DFT results

When Ta2Nb5WC2N6 [I4mm] is calculated with PBE (remark: doubtful: it includes the strain energy of another functional's geometry), the energy of mixing ΔE_mix (reference states: TaNb3CN3 and TaW3CN3, both in space group P4mm) is 23.33 meV/atom.